Simulation summary

At the MACE-MPA-0 (machine-learned potential) level, a neutral N vacancy (site 2 of 7) in Sc4In2AlN7 (Imm2) (28-atom cell, from the pure elements) shows a defect formation energy of 2.47 eV.
According to r²SCAN+SOC, the V_Ga[0] defect (5-fold site) in SrRhGa₆ (P4/mmm) (32-atom cell) has a density of states within about 0.4 eV of the Fermi level of 0.373 states/eV per atom.
At the HSE06 level, a (112̄0)-oriented surface of CsMnVCl₆ (P312) (9.5 Å film) shows a largest spin moment on one atom of 4.614 μB.
According to r²SCAN, a (100)-oriented surface of ZnSiO₃ (Pnma) (9.8 Å film) has an electron affinity of 3.41 eV.
At the PET-OMat-S (machine-learned potential) level, a (110)-oriented surface of MgPtAs (F4̄3m) (8.6 Å film) shows a surface energy of 0.79 J/m².
At the TASK level, the Cl_Br defect in a sheet of ZrS₂Br₂ (3.57% Cl) (remark: doubtful: the result may have an error that comes from the set-up or the analysis) shows an ionization potential of 6.51 eV.
At the PET-OMat-S (machine-learned potential) level, the (001) surface of Co2PtNi8 (C2/m) (16.1 Å film) shows a surface energy of 2.60 J/m².
At the GGA-PBEsol level, a (001)-oriented surface of CrAl₂ (I4₁/amd) (11.5 Å film) shows a net moment of 0.81 μB per atom.
At the SG4 level, Ba₄TeSeI₂ (Cmmm) shows a computed band gap of 0.00 eV.
According to GGA-PBEsol, the Bi_Sb defect (next to 2 Y and 4 Zr) in Y₂ZrSb₃ (I4/mmm) (1 in 15) has a density of states within about 0.4 eV of the Fermi level of 0.377 states/eV per atom.
According to GGA-PBEsol, NaLi₃H₄Se₄ (P2) has a density of 2.644 g/cm³, a mean distance to the nearest neighbour of 1.878 Å, a lattice constant a of 5.906 Å, a lattice constant b of 5.838 Å, a lattice constant c of 6.666 Å and a β of the conventional cell of 96.35 °.
At the GGA-PBEsol level, the Rh_Co[0] defect in RhCoAl₂ (Fm3̄m) (32-atom cell, from the pure elements) shows a defect formation energy of -0.98 eV.
According to rVV10, a 2D slab of ZrPt₂Se₄Te₂ (Cm) (1 layer) has a density of states within about 0.2 eV of the Fermi level of 0.272 states/eV per atom.
At the HSE06@PBE level, a (010)-oriented film of KCNS (about 13 Å thick, with Te for the outermost S) shows an ionization potential of 6.09 eV.
At the r²SCAN level, Cs₂Tl₂Te₂S (P1̄) shows a lattice constant a of 4.896 Å, a lattice constant b of 8.217 Å, a lattice constant c of 8.627 Å, a density of 5.371 g/cm³, a mean distance to the nearest neighbour of 3.018 Å and a mean distance from S to its 2 nearest neighbours of 2.635 Å.
At the PBEsol+D3(BJ) level, the V_O[0] defect (site 4 of 4) in GeSiO₄ (Pc) (24-atom cell, from the pure elements) (remark: doubtful: it includes the strain energy of another functional's geometry) shows a defect formation energy of 2.93 eV.
At the r²SCAN+rVV10 level, the S_I defect in InTeI (C2/m) (1 in 12) shows a net spin moment of the cell of 1 μB and a largest spin moment on one atom of 0.476 μB.
According to vdW-DF2, Bi substituting for Ca in CaAl2O4 (P21/m) (1 in 4) has a computed widest gap near the Fermi level of 2.670 eV and a computed gap between filled and empty levels of 0.602 eV.
At the GGA-PBEsol level, a (001)-oriented surface of W₄AlSe₈ (F4̄3m) (10.1 Å film) shows a work function of 4.61 eV.
At the r²SCAN+SOC level, a (100)-oriented surface of PtPb₂ (I4/mcm) (10.5 Å film) shows a surface energy of 0.26 J/m².
At the HISS level, a (010)-oriented surface of MgCu₂SiSe₃Te (Cm) (4.1 Å film) shows a computed smallest direct gap of 2.952 eV.
According to BEEF-vdW, the Ag_Ni defect in NiP₂ (Pnnm) (25% Ag) has a density of states within about 0.4 eV of the Fermi level of 0.375 states/eV per atom.
At the GGA-PBEsol level, SnPb₂Mg₂Se₂Te₃ (Imm2) shows a volume of 28.1 Å³ per atom.
According to r²SCAN, the V_Te[0] defect in a sheet of AlGeTe₃ (40-atom cell, from the pure elements) has a defect formation energy of 1.03 eV.
According to r²SCAN, a (100)-oriented surface of HfNb₂Ga₂ (P4/mbm) (7.0 Å film) has a work function of 4.02 eV.
According to HSE06+D3(BJ), Al₃InSe₄ (Cm) (remark: doubtful: it includes the strain energy of another functional's geometry) has an energy of mixing from InSe and AlSe in the R3m structure of 5.619 meV/atom.
At the rev-vdW-DF2 level, a (112̄0)-oriented surface of Ge₆SiC (R3m) (9.5 Å film) shows a density of states within about 0.2 eV of the Fermi level of 0.197 states/eV per atom.
At the r²SCAN level, Sr substituting for Ba in BaRhIrSn2 (I-4m2) (1 in 5) shows a substitution energy of 0.06 eV.
At the HSE06 level, the (10-10) surface of MoCo5 (P-62m) (11.3 Å film) shows a work function of 4.56 eV.
According to BLYP, a (100)-oriented surface of BaSr₃Pd (I4mm) (6.0 Å film) has a computed band gap of 0.00 eV.
According to HISS, La3Ni7Cu2 (C2/m) has a density of states within about 0.4 eV of the Fermi level of 0.391 states/eV per atom.
According to GGA-PBEsol, Y5Ge3 (P63/mcm) has a density of states within about 0.4 eV of the Fermi level of 0.640 states/eV per atom.